Computed values

GGA-PBEsol predicts that the (11-20) surface of NbSiC₂ (P3m1) (4.8 Å thin film) (remark: doubtful: it includes the strain energy of another functional's geometry) has a γ_surf of 2.09 J m-2.